Simulation summary

formula	symmetry	system	theory	remark	result
YHf2N3	P-3m1	+1% uniaxial strain along [0001]	hybrid DFT (HSE06)	without LO-TO splitting	maximum zone-center phonon frequency (no LO-TO splitting) 524 cm^-1
Rb2TeBr4I2	I4/m	-	hybrid DFT (HSE06)	-	electron effective mass 0.57 m0